Relaxed structures from a DFT study of SiH2N(CH3)2 adsorbed on Si-terminated NiSi2(111) precovered with 15.6 Si per nm²

They can include metastable forms and reference structures, such as a clean host or a free molecule. Learned potentials proposed many of the starting structures, and made any amorphous part.

A slab (C2H8NNi36Si91), relaxed in rev-vdW-DF2 with the first 54 atoms held:
138
Lattice="11.5344 0 0 -5.7672 9.9891 0 0 0 32.5" pbc="T T F"
Si 0 2.22 6
Si 3.845 2.22 6
Si 7.69 2.22 6
Si -1.922 5.55 6
Si 1.922 5.55 6
Si 5.767 5.55 6
Si -3.845 8.879 6
Si 0 8.879 6
Si 3.845 8.879 6
Ni 1.922 1.11 6.785
Ni 5.767 1.11 6.785
Ni 9.612 1.11 6.785
Ni 0 4.44 6.785
Ni 3.845 4.44 6.785
Ni 7.69 4.44 6.785
Ni -1.922 7.769 6.785
Ni 1.922 7.769 6.785
Ni 5.767 7.769 6.785
Si 0 0 7.57
Si 3.845 0 7.57
Si 7.69 0 7.57
Si -1.922 3.33 7.57
Si 1.922 3.33 7.57
Si 5.767 3.33 7.57
Si -3.845 6.659 7.57
Si 0 6.659 7.57
Si 3.845 6.659 7.57
Si 1.922 1.11 9.139
Si 5.767 1.11 9.139
Si 9.612 1.11 9.139
Si 0 4.44 9.139
Si 3.845 4.44 9.139
Si 7.69 4.44 9.139
Si -1.922 7.769 9.139
Si 1.922 7.769 9.139
Si 5.767 7.769 9.139
Ni 0 0 9.924
Ni 3.845 0 9.924
Ni 7.69 0 9.924
Ni -1.922 3.33 9.924
Ni 1.922 3.33 9.924
Ni 5.767 3.33 9.924
Ni -3.845 6.659 9.924
Ni 0 6.659 9.924
Ni 3.845 6.659 9.924
Si 0 2.22 10.709
Si 3.845 2.22 10.709
Si 7.69 2.22 10.709
Si -1.922 5.55 10.709
Si 1.922 5.55 10.709
Si 5.767 5.55 10.709
Si -3.845 8.879 10.709
Si 0 8.879 10.709
Si 3.845 8.879 10.709
Si -1.899 3.317 12.281
Si 1.944 3.317 12.276
Si 5.792 3.318 12.275
Si -3.822 6.643 12.276
Si 0.021 6.646 12.275
Si 3.867 6.646 12.275
Si -5.746 9.975 12.275
Si -1.901 9.976 12.274
Si 1.945 9.978 12.275
Ni 0.023 2.204 13.069
Ni 3.868 2.209 13.07
Ni 7.712 2.208 13.07
Ni -1.9 5.538 13.074
Ni 1.944 5.538 13.068
Ni 5.787 5.537 13.067
Ni -3.824 8.863 13.07
Ni 0.022 8.866 13.071
Ni 3.865 8.866 13.066
Si 1.944 1.096 13.863
Si 5.792 1.099 13.863
Si 9.634 1.095 13.867
Si 0.024 4.425 13.867
Si 3.866 4.43 13.865
Si 7.71 4.428 13.867
Si -1.901 7.755 13.868
Si 1.947 7.755 13.866
Si 5.785 7.755 13.865
Si 0.037 2.196 15.421
Si 3.88 2.212 15.411
Si 7.726 2.201 15.423
Si -1.885 5.53 15.429
Si 1.956 5.532 15.419
Si 5.8 5.529 15.419
Si -3.823 8.851 15.413
Si 0.042 8.854 15.413
Si 3.877 8.858 15.418
Ni 1.965 1.085 16.24
Ni 5.814 1.094 16.245
Ni 9.655 1.084 16.232
Ni 0.047 4.409 16.231
Ni 3.882 4.42 16.23
Ni 7.734 4.416 16.231
Ni 1.964 7.747 16.231
Ni 5.8 7.744 16.228
Ni -1.886 7.743 16.256
Si -1.873 9.965 16.84
Si -1.883 3.306 16.973
Si 1.965 3.309 16.981
Si 5.803 3.318 16.976
Si -3.819 6.636 16.977
Si 0.044 6.631 16.97
Si 3.879 6.637 16.977
Si -5.732 9.961 16.979
Si 1.966 9.965 16.977
Si 1.846 1.147 18.649
Si 5.702 1.135 18.648
Si 9.55 1.143 18.642
Si -0.063 4.453 18.641
Si 3.777 4.473 18.648
Si 7.635 4.462 18.64
Si 1.865 7.8 18.645
Si 5.695 7.796 18.644
Si -1.989 7.803 18.665
Si 3.771 0.036 19.56
Si 7.637 0.032 19.594
Si 11.464 0.026 19.599
Si 1.859 3.36 19.613
Si 5.713 3.362 19.587
Si 9.552 3.354 19.614
Si -0.056 6.67 19.569
Si 3.783 6.686 19.613
Si 7.62 6.674 19.588
Si 3.78 0.146 21.976
H -1.631 6.796 22.242
H 0.629 8.024 22.216
H 4.537 1.386 22.321
H 2.346 0.223 22.386
N -1.259 8.818 22.815
H 0.659 9.696 22.846
H -3.041 7.689 22.883
C -1.955 7.552 22.986
C 0.183 8.712 22.963
H -1.751 7.142 23.991
H 0.432 8.323 23.966

A slab (C2H8NNi36Si91), relaxed in rev-vdW-DF2 with the first 54 atoms held:
138
Lattice="11.5344 0 0 -5.7672 9.9891 0 0 0 32.5" pbc="T T F"
Si 0 2.22 6
Si 3.845 2.22 6
Si 7.69 2.22 6
Si -1.922 5.55 6
Si 1.922 5.55 6
Si 5.767 5.55 6
Si -3.845 8.879 6
Si 0 8.879 6
Si 3.845 8.879 6
Ni 1.922 1.11 6.785
Ni 5.767 1.11 6.785
Ni 9.612 1.11 6.785
Ni 0 4.44 6.785
Ni 3.845 4.44 6.785
Ni 7.69 4.44 6.785
Ni -1.922 7.769 6.785
Ni 1.922 7.769 6.785
Ni 5.767 7.769 6.785
Si 0 0 7.57
Si 3.845 0 7.57
Si 7.69 0 7.57
Si -1.922 3.33 7.57
Si 1.922 3.33 7.57
Si 5.767 3.33 7.57
Si -3.845 6.659 7.57
Si 0 6.659 7.57
Si 3.845 6.659 7.57
Si 1.922 1.11 9.139
Si 5.767 1.11 9.139
Si 9.612 1.11 9.139
Si 0 4.44 9.139
Si 3.845 4.44 9.139
Si 7.69 4.44 9.139
Si -1.922 7.769 9.139
Si 1.922 7.769 9.139
Si 5.767 7.769 9.139
Ni 0 0 9.924
Ni 3.845 0 9.924
Ni 7.69 0 9.924
Ni -1.922 3.33 9.924
Ni 1.922 3.33 9.924
Ni 5.767 3.33 9.924
Ni -3.845 6.659 9.924
Ni 0 6.659 9.924
Ni 3.845 6.659 9.924
Si 0 2.22 10.709
Si 3.845 2.22 10.709
Si 7.69 2.22 10.709
Si -1.922 5.55 10.709
Si 1.922 5.55 10.709
Si 5.767 5.55 10.709
Si -3.845 8.879 10.709
Si 0 8.879 10.709
Si 3.845 8.879 10.709
Si -1.889 3.323 12.262
Si 1.938 3.321 12.266
Si 5.795 3.317 12.285
Si 0.023 6.633 12.262
Si 3.875 6.643 12.281
Si -3.844 6.659 12.281
Si -5.739 9.972 12.282
Si -1.897 9.972 12.285
Si 1.962 9.965 12.285
Ni -1.916 5.547 13.011
Ni 0.027 2.206 13.054
Ni 3.841 2.223 13.064
Ni 7.751 2.217 13.065
Ni 1.948 5.534 13.055
Ni 5.785 5.521 13.109
Ni 0.032 8.826 13.065
Ni -3.811 8.878 13.109
Ni 3.877 8.861 13.097
Si 5.795 1.093 13.69
Si 0.003 4.438 13.789
Si 1.932 1.11 13.893
Si 9.665 1.09 13.884
Si 3.85 4.432 13.896
Si 7.735 4.436 13.864
Si -1.897 7.733 13.867
Si 1.966 7.734 13.885
Si 5.798 7.752 13.9
Si 0.048 2.227 15.406
Si 3.866 2.207 15.416
Si 7.792 2.21 15.422
Si 1.941 5.504 15.407
Si -1.921 5.551 15.354
Si 0.058 8.793 15.424
Si 5.787 5.505 15.475
Si -3.797 8.885 15.474
Si 3.879 8.86 15.469
Ni 5.835 1.067 15.919
Ni -0.045 4.466 16.066
Ni 7.739 4.436 16.239
Ni -1.896 7.731 16.245
Ni 1.948 1.149 16.311
Ni 9.696 1.096 16.262
Ni 3.824 4.4 16.317
Ni 1.977 7.704 16.265
Ni 5.812 7.743 16.273
Si 3.984 0.03 16.79
Si 5.813 3.193 16.772
Si 7.659 0.018 16.854
Si -1.835 3.325 16.988
Si 1.814 3.394 16.983
Si -3.79 6.627 17.008
Si 0.047 6.587 16.99
Si 3.906 6.628 17.011
Si -5.708 9.953 17.008
Si 2.071 0.996 18.68
Si 9.898 1.034 18.691
Si 4.027 4.377 18.698
Si 8.1 4.374 18.699
Si -1.661 7.453 18.701
Si 2.133 7.562 18.696
Si 5.996 7.639 18.691
Si 0.563 4.114 19.029
Si 6.072 3.238 19.093
Si -1.696 9.773 19.123
Si 2.121 9.877 19.227
Si -1.547 3.194 19.681
Si 0.305 6.403 19.68
Si -3.596 6.517 19.74
Si 4.084 6.552 19.698
Si -5.547 9.844 19.687
Si 5.914 1.029 19.853
Si 2.533 2.982 19.913
N 5.532 1.261 21.72
Si 3.748 2.065 21.782
H 6.503 3.155 21.904
H -0.943 9.249 21.948
H 7.55 1.74 22.218
H 2.981 0.919 22.363
C 6.542 2.157 22.363
H 0.779 9.493 22.37
C -0.23 9.932 22.427
H 4.002 3.046 22.887
H 6.325 2.246 23.438
H 5.255 0.085 23.481

A slab (C2H8NNi36Si91), relaxed in rev-vdW-DF2 with the first 54 atoms held:
138
Lattice="11.5344 0 0 -5.7672 9.9891 0 0 0 32.5" pbc="T T F"
Si 0 2.22 6
Si 3.845 2.22 6
Si 7.69 2.22 6
Si -1.922 5.55 6
Si 1.922 5.55 6
Si 5.767 5.55 6
Si -3.845 8.879 6
Si 0 8.879 6
Si 3.845 8.879 6
Ni 1.922 1.11 6.785
Ni 5.767 1.11 6.785
Ni 9.612 1.11 6.785
Ni 0 4.44 6.785
Ni 3.845 4.44 6.785
Ni 7.69 4.44 6.785
Ni -1.922 7.769 6.785
Ni 1.922 7.769 6.785
Ni 5.767 7.769 6.785
Si 0 0 7.57
Si 3.845 0 7.57
Si 7.69 0 7.57
Si -1.922 3.33 7.57
Si 1.922 3.33 7.57
Si 5.767 3.33 7.57
Si -3.845 6.659 7.57
Si 0 6.659 7.57
Si 3.845 6.659 7.57
Si 1.922 1.11 9.139
Si 5.767 1.11 9.139
Si 9.612 1.11 9.139
Si 0 4.44 9.139
Si 3.845 4.44 9.139
Si 7.69 4.44 9.139
Si -1.922 7.769 9.139
Si 1.922 7.769 9.139
Si 5.767 7.769 9.139
Ni 0 0 9.924
Ni 3.845 0 9.924
Ni 7.69 0 9.924
Ni -1.922 3.33 9.924
Ni 1.922 3.33 9.924
Ni 5.767 3.33 9.924
Ni -3.845 6.659 9.924
Ni 0 6.659 9.924
Ni 3.845 6.659 9.924
Si 0 2.22 10.709
Si 3.845 2.22 10.709
Si 7.69 2.22 10.709
Si -1.922 5.55 10.709
Si 1.922 5.55 10.709
Si 5.767 5.55 10.709
Si -3.845 8.879 10.709
Si 0 8.879 10.709
Si 3.845 8.879 10.709
Si -1.9 3.318 12.275
Si 1.947 3.318 12.276
Si 5.789 3.316 12.281
Si -3.824 6.645 12.275
Si 0.022 6.647 12.275
Si 3.867 6.644 12.275
Si -5.746 9.977 12.274
Si -1.9 9.978 12.275
Si 1.944 9.977 12.276
Ni 0.024 2.21 13.07
Ni 3.866 2.206 13.074
Ni 7.715 2.207 13.069
Ni -1.901 5.539 13.066
Ni 1.943 5.539 13.067
Ni 5.789 5.536 13.07
Ni -3.823 8.867 13.072
Ni 0.02 8.866 13.068
Ni 3.866 8.864 13.07
Si 1.945 1.099 13.868
Si 5.792 1.097 13.867
Si 9.634 1.098 13.863
Si 0.021 4.431 13.865
Si 3.865 4.428 13.867
Si 7.713 4.427 13.867
Si -1.898 7.755 13.866
Si 1.941 7.756 13.865
Si 5.789 7.753 13.863
Si 0.035 2.215 15.413
Si 3.88 2.198 15.429
Si 7.728 2.2 15.421
Si -1.888 5.532 15.418
Si 1.956 5.531 15.419
Si 5.801 5.527 15.423
Si -3.803 8.855 15.414
Si 0.032 8.859 15.419
Si 3.868 8.853 15.411
Ni 5.817 1.085 16.231
Ni 9.655 1.086 16.239
Ni 0.039 4.424 16.228
Ni 3.887 4.413 16.232
Ni 7.733 4.415 16.232
Ni -1.883 7.745 16.231
Ni 1.958 7.747 16.23
Ni 5.804 7.737 16.246
Ni 1.963 1.092 16.256
Si -5.723 9.958 16.84
Si -1.881 3.313 16.979
Si 1.955 3.319 16.977
Si 5.808 3.307 16.973
Si -3.803 6.634 16.977
Si 0.036 6.641 16.977
Si 3.872 6.634 16.976
Si -1.877 9.965 16.971
Si 1.961 9.963 16.981
Si 5.723 1.157 18.641
Si 9.54 1.158 18.648
Si -0.06 4.489 18.644
Si 3.797 4.476 18.64
Si 7.629 4.478 18.642
Si -1.978 7.804 18.645
Si 1.859 7.811 18.648
Si 5.712 7.814 18.648
Si 1.859 1.151 18.666
Si 3.807 0.043 19.571
Si 7.631 0.041 19.613
Si 11.464 0.046 19.56
Si 1.874 3.383 19.589
Si 5.715 3.37 19.614
Si 9.553 3.378 19.598
Si -0.054 6.7 19.613
Si 3.789 6.691 19.587
Si 7.634 6.69 19.593
Si 5.598 9.977 21.975
H 2.91 1.322 22.246
H -2.814 8.738 22.216
H 4.889 8.708 22.32
H 10.592 1.199 22.381
N 1.334 0.002 22.817
H -4.254 7.889 22.847
H 1.439 2.108 22.888
C 2.093 1.231 22.99
C -3.631 8.787 22.964
H 2.55 1.254 23.995
H -3.169 8.761 23.966

A slab (C2H8NNi36Si91), relaxed in rev-vdW-DF2 with the first 54 atoms held:
138
Lattice="11.5344 0 0 -5.7672 9.9891 0 0 0 32.5" pbc="T T F"
Si 0 2.22 6
Si 3.845 2.22 6
Si 7.69 2.22 6
Si -1.922 5.55 6
Si 1.922 5.55 6
Si 5.767 5.55 6
Si -3.845 8.879 6
Si 0 8.879 6
Si 3.845 8.879 6
Ni 1.922 1.11 6.785
Ni 5.767 1.11 6.785
Ni 9.612 1.11 6.785
Ni 0 4.44 6.785
Ni 3.845 4.44 6.785
Ni 7.69 4.44 6.785
Ni -1.922 7.769 6.785
Ni 1.922 7.769 6.785
Ni 5.767 7.769 6.785
Si 0 0 7.57
Si 3.845 0 7.57
Si 7.69 0 7.57
Si -1.922 3.33 7.57
Si 1.922 3.33 7.57
Si 5.767 3.33 7.57
Si -3.845 6.659 7.57
Si 0 6.659 7.57
Si 3.845 6.659 7.57
Si 1.922 1.11 9.139
Si 5.767 1.11 9.139
Si 9.612 1.11 9.139
Si 0 4.44 9.139
Si 3.845 4.44 9.139
Si 7.69 4.44 9.139
Si -1.922 7.769 9.139
Si 1.922 7.769 9.139
Si 5.767 7.769 9.139
Ni 0 0 9.924
Ni 3.845 0 9.924
Ni 7.69 0 9.924
Ni -1.922 3.33 9.924
Ni 1.922 3.33 9.924
Ni 5.767 3.33 9.924
Ni -3.845 6.659 9.924
Ni 0 6.659 9.924
Ni 3.845 6.659 9.924
Si 0 2.22 10.709
Si 3.845 2.22 10.709
Si 7.69 2.22 10.709
Si -1.922 5.55 10.709
Si 1.922 5.55 10.709
Si 5.767 5.55 10.709
Si -3.845 8.879 10.709
Si 0 8.879 10.709
Si 3.845 8.879 10.709
Si -1.891 3.312 12.28
Si 1.952 3.327 12.285
Si 5.79 3.308 12.278
Si -3.817 6.66 12.276
Si 0.031 6.656 12.266
Si 3.871 6.656 12.265
Si 1.949 9.938 12.277
Si -5.737 9.981 12.286
Si -1.9 9.979 12.285
Ni 7.718 2.156 13.027
Ni 0.029 2.222 13.085
Ni 3.874 2.216 13.084
Ni -1.878 5.556 13.056
Ni 1.951 5.559 13.054
Ni 5.779 5.551 13.056
Ni -3.819 8.869 13.084
Ni 0.011 8.855 13.085
Ni 3.887 8.856 13.087
Si 7.716 4.408 13.675
Si 1.95 1.1 13.886
Si 5.787 1.081 13.868
Si 9.652 1.084 13.864
Si 3.859 4.446 13.854
Si 0.044 4.451 13.859
Si -1.906 7.762 13.914
Si 1.949 7.77 13.883
Si 5.808 7.759 13.908
Si 7.732 2.115 15.372
Si 0.043 2.238 15.445
Si 3.891 2.234 15.443
Si -1.883 5.541 15.407
Si 5.828 5.536 15.403
Si 1.97 5.581 15.408
Si 0.012 8.849 15.446
Si 3.922 8.851 15.448
Si -3.798 8.873 15.459
Ni 7.744 4.311 15.896
Ni 5.793 1.06 16.243
Ni 9.676 1.065 16.239
Ni 0.075 4.461 16.211
Ni 3.874 4.454 16.206
Ni 1.969 1.11 16.252
Ni -1.922 7.719 16.325
Ni 5.866 7.722 16.314
Ni 1.969 7.775 16.251
Si -1.911 3.348 16.844
Si 5.861 3.343 16.836
Si 7.735 6.425 16.915
Si 0.061 0 17.012
Si 7.738 0.016 16.996
Si 1.972 3.348 16.973
Si 0.048 6.673 16.993
Si 3.896 6.668 16.976
Si -1.895 9.987 17.02
Si 9.601 1.368 18.647
Si 3.824 4.727 18.641
Si 1.952 1.373 18.677
Si 5.83 1.365 18.653
Si 0.075 4.737 18.652
Si 1.943 8.046 18.669
Si -1.882 8.082 18.721
Si 5.795 8.087 18.712
Si 7.723 5.171 18.988
Si -1.955 3.701 19.281
Si 5.871 3.703 19.258
Si -0.009 0.356 19.648
Si 1.955 3.617 19.623
Si 0.047 6.962 19.637
Si 3.864 6.957 19.585
Si 7.723 0.275 19.666
Si 3.918 0.352 19.66
Si -3.812 7.338 19.912
H 5.392 5.395 22.262
H 4.329 7.736 22.289
Si -3.857 7.81 22.251
H -3.798 9.279 22.503
H -2.664 7.099 22.807
H 6.988 5.212 23.05
N 6.261 7.193 23.023
C 6.034 5.757 23.092
C 5.038 7.975 23.111
H 5.262 9.05 23.066
H 5.531 5.497 24.04
H 4.523 7.764 24.065

A slab (C2H8NNi36Si91), relaxed in rev-vdW-DF2 with the first 54 atoms held:
138
Lattice="11.5344 0 0 -5.7672 9.9891 0 0 0 32.5" pbc="T T F"
Si 0 2.22 6
Si 3.845 2.22 6
Si 7.69 2.22 6
Si -1.922 5.55 6
Si 1.922 5.55 6
Si 5.767 5.55 6
Si -3.845 8.879 6
Si 0 8.879 6
Si 3.845 8.879 6
Ni 1.922 1.11 6.785
Ni 5.767 1.11 6.785
Ni 9.612 1.11 6.785
Ni 0 4.44 6.785
Ni 3.845 4.44 6.785
Ni 7.69 4.44 6.785
Ni -1.922 7.769 6.785
Ni 1.922 7.769 6.785
Ni 5.767 7.769 6.785
Si 0 0 7.57
Si 3.845 0 7.57
Si 7.69 0 7.57
Si -1.922 3.33 7.57
Si 1.922 3.33 7.57
Si 5.767 3.33 7.57
Si -3.845 6.659 7.57
Si 0 6.659 7.57
Si 3.845 6.659 7.57
Si 1.922 1.11 9.139
Si 5.767 1.11 9.139
Si 9.612 1.11 9.139
Si 0 4.44 9.139
Si 3.845 4.44 9.139
Si 7.69 4.44 9.139
Si -1.922 7.769 9.139
Si 1.922 7.769 9.139
Si 5.767 7.769 9.139
Ni 0 0 9.924
Ni 3.845 0 9.924
Ni 7.69 0 9.924
Ni -1.922 3.33 9.924
Ni 1.922 3.33 9.924
Ni 5.767 3.33 9.924
Ni -3.845 6.659 9.924
Ni 0 6.659 9.924
Ni 3.845 6.659 9.924
Si 0 2.22 10.709
Si 3.845 2.22 10.709
Si 7.69 2.22 10.709
Si -1.922 5.55 10.709
Si 1.922 5.55 10.709
Si 5.767 5.55 10.709
Si -3.845 8.879 10.709
Si 0 8.879 10.709
Si 3.845 8.879 10.709
Si -1.891 3.319 12.267
Si 1.935 3.325 12.259
Si 5.792 3.324 12.279
Si -3.82 6.643 12.286
Si 0.023 6.63 12.259
Si 3.869 6.645 12.286
Si -5.744 9.976 12.286
Si -1.904 9.974 12.275
Si 1.952 9.97 12.28
Ni 3.843 2.227 13.046
Ni 0.023 8.83 13.05
Ni 0.026 2.222 13.063
Ni 7.732 2.217 13.068
Ni -1.886 5.527 13.066
Ni 1.936 5.534 13.062
Ni 5.792 5.531 13.094
Ni -3.813 8.865 13.091
Ni 3.863 8.865 13.097
Si 5.78 1.091 13.702
Si 1.932 1.105 13.865
Si 9.658 1.103 13.869
Si 0.03 4.427 13.902
Si 3.852 4.437 13.869
Si 7.732 4.438 13.876
Si -1.899 7.733 13.879
Si 1.947 7.736 13.876
Si 5.796 7.756 13.891
Si 0.04 2.217 15.417
Si 3.849 2.218 15.389
Si 7.754 2.212 15.414
Si -1.869 5.52 15.422
Si 1.948 5.524 15.415
Si 0.033 8.815 15.395
Si -3.789 8.867 15.448
Si 5.808 5.517 15.456
Si 3.874 8.86 15.457
Ni 5.793 1.075 15.944
Ni 1.94 1.105 16.244
Ni 9.679 1.1 16.241
Ni 3.862 4.439 16.239
Ni 1.963 7.717 16.25
Ni 0.049 4.419 16.301
Ni 7.76 4.426 16.252
Ni -1.88 7.712 16.272
Ni 5.817 7.749 16.259
Si 3.96 0.019 16.823
Si 7.646 0.023 16.796
Si 5.802 3.206 16.786
Si -1.878 3.303 17.014
Si 1.976 3.311 17.017
Si -3.811 6.633 17.012
Si 0.05 6.641 17.028
Si 3.895 6.644 17.005
Si -5.725 9.963 17.001
Si 1.834 1.174 18.648
Si 9.73 1.176 18.681
Si 0.012 4.453 18.715
Si 3.741 4.504 18.686
Si 7.804 4.505 18.692
Si -1.918 7.668 18.677
Si 1.915 7.669 18.692
Si 5.769 7.779 18.68
Si 7.723 0.013 19.145
Si 5.782 3.35 19.125
Si -2.007 9.949 19.347
Si 0.026 0.005 19.695
Si 1.896 3.337 19.704
Si -1.876 3.354 19.718
Si -0.004 6.63 19.725
Si -3.839 6.669 19.711
Si 3.853 6.671 19.694
Si 5.771 1.12 19.821
Si 3.789 0.071 21.741
N 5.495 0.956 21.759
H 0.803 9.107 21.921
H 4.665 2.907 21.993
H 7.528 0.588 22.287
H 6.42 2.787 22.338
C 6.544 0.108 22.4
C 5.447 2.281 22.444
H 2.924 1.043 22.482
H -1.736 8.888 22.641
H 5.222 2.137 23.511
H 0.546 9.972 23.468

A slab (Ni36Si90), relaxed in rev-vdW-DF2 with the first 54 atoms held:
126
Lattice="11.5344 0 0 -5.7672 9.9891 0 0 0 32.5" pbc="T T F"
Si 0 2.22 6
Si 3.845 2.22 6
Si 7.69 2.22 6
Si -1.922 5.55 6
Si 1.922 5.55 6
Si 5.767 5.55 6
Si -3.845 8.879 6
Si 0 8.879 6
Si 3.845 8.879 6
Ni 1.922 1.11 6.785
Ni 5.767 1.11 6.785
Ni 9.612 1.11 6.785
Ni 0 4.44 6.785
Ni 3.845 4.44 6.785
Ni 7.69 4.44 6.785
Ni -1.922 7.769 6.785
Ni 1.922 7.769 6.785
Ni 5.767 7.769 6.785
Si 0 0 7.57
Si 3.845 0 7.57
Si 7.69 0 7.57
Si -1.922 3.33 7.57
Si 1.922 3.33 7.57
Si 5.767 3.33 7.57
Si -3.845 6.659 7.57
Si 0 6.659 7.57
Si 3.845 6.659 7.57
Si 1.922 1.11 9.139
Si 5.767 1.11 9.139
Si 9.612 1.11 9.139
Si 0 4.44 9.139
Si 3.845 4.44 9.139
Si 7.69 4.44 9.139
Si -1.922 7.769 9.139
Si 1.922 7.769 9.139
Si 5.767 7.769 9.139
Ni 0 0 9.924
Ni 3.845 0 9.924
Ni 7.69 0 9.924
Ni -1.922 3.33 9.924
Ni 1.922 3.33 9.924
Ni 5.767 3.33 9.924
Ni -3.845 6.659 9.924
Ni 0 6.659 9.924
Ni 3.845 6.659 9.924
Si 0 2.22 10.709
Si 3.845 2.22 10.709
Si 7.69 2.22 10.709
Si -1.922 5.55 10.709
Si 1.922 5.55 10.709
Si 5.767 5.55 10.709
Si -3.845 8.879 10.709
Si 0 8.879 10.709
Si 3.845 8.879 10.709
Si -1.879 3.324 12.264
Si 1.933 3.323 12.263
Si 5.792 3.328 12.275
Si -3.818 6.644 12.289
Si 0.027 6.625 12.264
Si 3.871 6.644 12.289
Si -5.741 9.974 12.289
Si -1.908 9.968 12.275
Si 1.957 9.969 12.277
Ni 3.84 2.223 13.042
Ni 7.747 2.227 13.046
Ni 0.023 8.825 13.046
Ni 0.026 2.215 13.066
Ni -1.885 5.528 13.066
Ni 1.94 5.529 13.066
Ni 5.797 5.532 13.094
Ni -3.815 8.862 13.094
Ni 3.866 8.867 13.096
Si 5.792 1.096 13.644
Si 1.934 1.101 13.865
Si 9.659 1.103 13.869
Si 0.03 4.422 13.899
Si 3.858 4.435 13.865
Si 7.735 4.438 13.876
Si -1.898 7.73 13.876
Si 1.951 7.732 13.869
Si 5.794 7.754 13.894
Si 0.047 2.206 15.429
Si 3.854 2.214 15.382
Si 7.774 2.219 15.389
Si -1.863 5.515 15.431
Si 1.958 5.516 15.429
Si 0.042 8.806 15.388
Si 5.816 5.513 15.459
Si -3.79 8.855 15.459
Si 3.882 8.858 15.46
Ni 5.818 1.08 15.86
Ni 1.956 1.088 16.238
Ni 9.675 1.094 16.243
Ni 3.88 4.421 16.237
Ni 1.967 7.722 16.243
Ni 0.053 4.409 16.285
Ni 7.757 4.423 16.253
Ni -1.875 7.719 16.253
Ni 5.814 7.742 16.253
Si 4 0.032 16.772
Si 7.635 0.031 16.771
Si 5.817 3.179 16.772
Si -1.883 3.295 17.033
Si 1.986 3.293 17.026
Si -3.799 6.633 17.018
Si 0.049 6.642 17.033
Si 3.89 6.631 17.006
Si -5.72 9.964 17.006
Si 1.93 1.11 18.69
Si 9.665 1.111 18.693
Si 0.036 4.419 18.689
Si 3.848 4.434 18.689
Si 7.756 4.433 18.703
Si -1.883 7.716 18.704
Si 1.948 7.723 18.693
Si 5.8 7.751 18.68
Si 4.065 0.085 19.114
Si 7.533 0.091 19.114
Si 5.804 3.099 19.115
Si 1.94 3.32 19.65
Si 3.872 6.636 19.634
Si -5.732 9.978 19.634
Si -1.859 3.321 19.662
Si -3.804 6.636 19.66
Si 0.04 6.609 19.661
Si 5.797 1.095 20.45
